Computed values

crystal & symmetry & case & method & result \\
\hline
BaAl4(100) slab & I4/mmm & 9.0 Å slab & GGA-PBE & DOS within ~0.2 eV of EF 0.480 states/eV per atom \\
rutile vanadium dioxide & P42/mnm & - & DFT-LDA & net magnetic moment μ 0.33 μB/atom \\
anatase hafnium oxide(001) slab & I41/amd & 10.5 Å slab & GGA-PBEsol & mean NN distance 2.049 Å; film thickness t from the outermost nuclear positions 8.832 Å; shortest interatomic distance 2.042 Å \\
Ni3Fe & I4/mmm & (100) surface, 5.3 Å film & GGA-PBE & E_surf 2.30 J m⁻² \\
SrSnP & - & film with its surfaces parallel to the (100) planes, thickness ≈ 9 Å, indices referred to the ordered cell & r²SCAN+rVV10 & E_vac − EF 3.46 eV \\
LaIrGe3 & I4mm & - & TPSS & DOS within ~0.4 eV of EF 0.322 states/eV per atom \\
MgNi2O4 & I41/a & Ag substituting for Mg, 1 in 4 & DFT-LDA & net spin magnetization integrated over the cell 6.951 Bohr magnetons; largest local spin magnetic moment μ_spin 0.663 Bohr magnetons \\
ordered BiSbSe1.5Te1.5 & C2/m & - & MACE-MPA-0+D3(BJ) (machine-learned potential) & ΔEf -0.28 eV/atom \\
Al2InGaO6 & P-3m1 & (10-10) surface, 5.4 Å film & DFT-LDA & E_vac − E_VBM 6.56 eV \\
AgO & P42/mmc & (101) surface, 5.6 Å film & GGA-PBEsol & DOS within ~0.2 eV of EF 0.449 states/eV per atom \\
Pd2AuCu3Sn6 & R3 & - & GGA-PBEsol & volume 19.5 Å³ per atom \\
YScAl2O6 & R3 & germanium-on-scandium substitution, 1 in every 4 substituted & DFT-LDA & a-axis lattice constant 5.139 Å; c-axis length 13.42 Å; average bond length at the dopant site (6 nearest neighbors) 2.093 Å; relative variation of the volume per atom -0.009 % \\
Ge3C & R3m & - & LAK & DOS within ~0.4 eV of EF 0.084 states/eV per atom \\
nickel oxide & R-3m & neutral nickel-site vacancy, supercell of 28 atoms & PBE+U & net spin magnetization integrated over the cell 0.000 Bohr magnetons; largest local spin magnetic moment μ_spin 1.679 Bohr magnetons \\
Ti4N4SO & Cm & - & GGA-PBE & static relative permittivity 13.4 \\
tungsten disilicide & - & film with its surfaces parallel to the (110) planes, ca. 9 Å thick, outermost tungsten exchanged for tantalum & GGA-PBEsol & mean NN distance 2.580 Å; thickness between the outermost atoms 6.831 Å; dNN between a substituted site and the rest of the film 2.601 Å \\